Calculated properties

[hybrid DFT (HSE06)] C on O's site with added H near the interface of amorphous SiO2 on amorphous InGaZnO4 (model 2), 1.7 Å into the amorphous SiO2 from interface 1 (remark: one site in one model; not checked against measurements): binding energy (positive if bound) relative to interstitial H 5.0 Å into the amorphous SiO2 (Fermi level at mid-gap of amorphous InGaZnO4) = 0.38 eV, binding energy (positive if bound) relative to interstitial H 5.0 Å into the amorphous SiO2 (Fermi level at the CBM of amorphous InGaZnO4) = 2.20 eV